| compound | space group | theory | result |
|---|---|---|---|
| SnPdK | C2/m | r²SCAN | field gradient Vzz (K) -1.54 ×10²¹ V/m²; field gradient's asymmetry (K) 0.38; quadrupole coupling size (K) 2.25 MHz; highest NQR line (K) 1.15 MHz; field gradient Vzz (Pd) 6.44 ×10²¹ V/m²; field gradient's asymmetry (Pd) 0.46 |
| Sn₃Pd₁₂Ta | P4/mmm | r²SCAN | field gradient Vzz (Ta) 1.68 ×10²¹ V/m²; field gradient's asymmetry (Ta) 0.00; quadrupole coupling size (Ta) 129 MHz; highest NQR line (Ta) 27.6 MHz |
| MnCdH₂Cl₈ | C2/m | r2SCAN+U+rVV10 | field gradient Vzz (Cd) 5.27 ×10²¹ V/m²; field gradient's asymmetry (Cd) 0.99; field gradient Vzz (Mn) -3.55 ×10²¹ V/m²; field gradient's asymmetry (Mn) 0.14; quadrupole coupling size (Mn) 28.3 MHz; highest NQR line (Mn) 8.46 MHz |
| UCu₂Ba₂S₅ | C2/m | r²SCAN | field gradient Vzz (Ba) -5.59 ×10²¹ V/m²; field gradient's asymmetry (Ba) 0.84; quadrupole coupling size (Ba) 31.9 MHz; highest NQR line (Ba) 17.7 MHz; field gradient Vzz (Cu) 2.20 ×10²¹ V/m²; field gradient's asymmetry (Cu) 0.51 |
| Ir₂CoTa | P4/mmm | r²SCAN | field gradient Vzz (Ta) -6.62 ×10²¹ V/m²; field gradient's asymmetry (Ta) 0.00; quadrupole coupling size (Ta) 507 MHz; highest NQR line (Ta) 109 MHz; field gradient Vzz (Co) -3.21 ×10²¹ V/m²; field gradient's asymmetry (Co) 0.00 |
| AlIn₂Pd₄La | R3̄m | r²SCAN | field gradient Vzz (La) -5.34 ×10²¹ V/m²; field gradient's asymmetry (La) 0.00; quadrupole coupling size (La) 26.6 MHz; highest NQR line (La) 5.70 MHz; field gradient Vzz (In) 6.62 ×10²¹ V/m²; field gradient's asymmetry (In) 0.00 |
| SnGa₃Pt₄Y₂ | P4̄m2 | r²SCAN | field gradient Vzz (Y) 5.15 ×10²¹ V/m²; field gradient's asymmetry (Y) 0.11; field gradient Vzz (Sn) -7.76 ×10²¹ V/m²; field gradient's asymmetry (Sn) 0.00 |
| Mg₄YLa | F4̄3m | r²SCAN | field gradient Vzz (La) 0.00 ×10²¹ V/m²; field gradient Vzz (Y) 0.00 ×10²¹ V/m²; field gradient Vzz (Mg) 0.63 ×10²¹ V/m²; field gradient's asymmetry (Mg) 0.00; quadrupole coupling size (Mg) 3.03 MHz; highest NQR line (Mg) 0.908 MHz |
| RhZr₄Si | I422 | r²SCAN | field gradient Vzz (Si) 3.08 ×10²¹ V/m²; field gradient's asymmetry (Si) 0.00 |
| AmK₃Si₂O₇ | Cmcm | r²SCAN | field gradient Vzz (Si) 2.41 ×10²¹ V/m²; field gradient's asymmetry (Si) 0.04 |
| RbTl3F6 | P21/c | r²SCAN | field gradient Vzz (Rb) -5.63 ×10²¹ V/m²; field gradient's asymmetry (Rb) 0.24; quadrupole coupling size (Rb) 18.2 MHz; highest NQR line (Rb) 9.18 MHz |
| Fe₃VNb₂ | P6₃/mmc | r²SCAN | field gradient Vzz (Nb) -0.71 ×10²¹ V/m²; field gradient's asymmetry (Nb) 0.00; quadrupole coupling size (Nb) 5.50 MHz; highest NQR line (Nb) 0.916 MHz; field gradient Vzz (V) -2.74 ×10²¹ V/m²; field gradient's asymmetry (V) 0.00 |
| C₂H₆Br₂S | P2₁/c | r2SCAN+rVV10 | field gradient Vzz (S) -14.7 ×10²¹ V/m²; field gradient's asymmetry (S) 0.19; quadrupole coupling size (S) 24.6 MHz; highest NQR line (S) 12.4 MHz |
| Pt₂MgCaP₂ | Pmc2₁ | r²SCAN | field gradient Vzz (Ca) 1.54 ×10²¹ V/m²; field gradient's asymmetry (Ca) 0.29; quadrupole coupling size (Ca) 1.52 MHz; highest NQR line (Ca) 0.323 MHz; field gradient Vzz (Mg) -0.79 ×10²¹ V/m²; field gradient's asymmetry (Mg) 0.53 |
| Ba₅TeS₄ | C2/m | r2SCAN+rVV10 | field gradient Vzz (Te) 2.85 ×10²¹ V/m²; field gradient's asymmetry (Te) 0.50 |
| ZnPtYLa | Amm2 | r²SCAN | field gradient Vzz (Zn) 4.54 ×10²¹ V/m²; field gradient's asymmetry (Zn) 0.23; quadrupole coupling size (Zn) 13.4 MHz; highest NQR line (Zn) 3.97 MHz |
| LaPdZn11 | C2/m | r²SCAN | field gradient Vzz (La) 6.70 ×10²¹ V/m²; field gradient's asymmetry (La) 0.93; quadrupole coupling size (La) 33.4 MHz; highest NQR line (La) 6.49 MHz; field gradient Vzz (Pd) -0.99 ×10²¹ V/m²; field gradient's asymmetry (Pd) 0.64 |
| BaSr2Al9 | R-3m | r²SCAN | field gradient Vzz (Ba) 5.36 ×10²¹ V/m²; field gradient's asymmetry (Ba) 0.00; quadrupole coupling size (Ba) 30.6 MHz; highest NQR line (Ba) 15.3 MHz; field gradient Vzz (Sr) 0.57 ×10²¹ V/m²; field gradient's asymmetry (Sr) 0.00 |
| SnAgSbTe₃ | P2₁/m | r2SCAN+rVV10 | field gradient Vzz (Ag) -2.77 ×10²¹ V/m²; field gradient's asymmetry (Ag) 0.39; field gradient Vzz (Sn) 6.31 ×10²¹ V/m²; field gradient's asymmetry (Sn) 0.23; field gradient Vzz (Sb) -1.72 ×10²¹ V/m²; field gradient's asymmetry (Sb) 0.17 |
| AuLaSrTe₂S | Cmcm | r2SCAN+rVV10 | field gradient Vzz (Sr) -1.68 ×10²¹ V/m²; field gradient's asymmetry (Sr) 0.30; quadrupole coupling size (Sr) 12.4 MHz; highest NQR line (Sr) 2.04 MHz; field gradient Vzz (La) -4.51 ×10²¹ V/m²; field gradient's asymmetry (La) 0.12 |
| ThCu2Ge2 | I4/mmm | r²SCAN | field gradient Vzz (Th) 6.68 ×10²¹ V/m²; field gradient's asymmetry (Th) 0.00; quadrupole coupling size (Th) 502 MHz; highest NQR line (Th) 151 MHz; field gradient Vzz (Cu) -1.40 ×10²¹ V/m²; field gradient's asymmetry (Cu) 0.00 |
| SnRu₂CoSc₄ | R3̄m | r²SCAN | field gradient Vzz (Co) 1.40 ×10²¹ V/m²; field gradient's asymmetry (Co) 0.00; quadrupole coupling size (Co) 14.3 MHz; highest NQR line (Co) 3.06 MHz; field gradient Vzz (Ru) -0.89 ×10²¹ V/m²; field gradient's asymmetry (Ru) 0.00 |
| Pd₉Ti₂Mg | P4/mmm | r²SCAN | field gradient Vzz (Mg) 0.25 ×10²¹ V/m²; field gradient's asymmetry (Mg) 0.00; quadrupole coupling size (Mg) 1.22 MHz; highest NQR line (Mg) 0.367 MHz; field gradient Vzz (Ti) -0.04 ×10²¹ V/m² |
| AuCu₄U | F4̄3m | r²SCAN | field gradient Vzz (Cu) -4.18 ×10²¹ V/m²; field gradient's asymmetry (Cu) 0.07; quadrupole coupling size (Cu) 22.3 MHz; highest NQR line (Cu) 11.1 MHz |
| Cs2LiFe(CN)6 | Fm-3m | r²SCAN | field gradient Vzz (Cs) -0.41 ×10²¹ V/m²; field gradient's asymmetry (Cs) 0.00; quadrupole coupling size (Cs) 0.034 MHz; highest NQR line (Cs) 0.007 MHz; field gradient Vzz (Li) 0.00 ×10²¹ V/m²; field gradient Vzz (Fe) 12.0 ×10²¹ V/m² |
| Li2Tl2GeTe4 | Fmm2 | r2SCAN+rVV10 | field gradient Vzz (Ge) -0.93 ×10²¹ V/m²; field gradient's asymmetry (Ge) 0.90; quadrupole coupling size (Ge) 4.39 MHz; highest NQR line (Ge) 0.681 MHz |
| PtFe₂Mn | I4/mmm | r²SCAN | field gradient Vzz (Mn) 0.66 ×10²¹ V/m²; field gradient's asymmetry (Mn) 0.00; quadrupole coupling size (Mn) 5.25 MHz; highest NQR line (Mn) 1.58 MHz; field gradient Vzz (Fe) 4.60 ×10²¹ V/m²; field gradient's asymmetry (Fe) 0.00 |
| SnP₂ | Pa3̄ | r²SCAN | field gradient Vzz (Sn) 0.00 ×10²¹ V/m²; field gradient Vzz (P) 3.78 ×10²¹ V/m²; field gradient's asymmetry (P) 0.00 |
| FeOTe | Pmma | r2SCAN+rVV10 | field gradient Vzz (Te) -49.3 ×10²¹ V/m²; field gradient's asymmetry (Te) 0.36 |
| GaMg₄Si₃ | Pmm2 | r²SCAN | field gradient Vzz (Ga) 3.45 ×10²¹ V/m²; field gradient's asymmetry (Ga) 0.55; quadrupole coupling size (Ga) 14.3 MHz; highest NQR line (Ga) 7.47 MHz |
| MgAgIn | P-62m | r²SCAN | field gradient Vzz (Mg) -0.42 ×10²¹ V/m²; field gradient's asymmetry (Mg) 0.83; quadrupole coupling size (Mg) 2.03 MHz; highest NQR line (Mg) 0.552 MHz; field gradient Vzz (In) 6.05 ×10²¹ V/m²; field gradient's asymmetry (In) 0.43 |
| NiMn₂Sb₆ | P3̄1m | r²SCAN | field gradient Vzz (Mn) -1.98 ×10²¹ V/m²; field gradient's asymmetry (Mn) 0.00; quadrupole coupling size (Mn) 15.8 MHz; highest NQR line (Mn) 4.73 MHz; field gradient Vzz (Ni) -2.90 ×10²¹ V/m²; field gradient's asymmetry (Ni) 0.00 |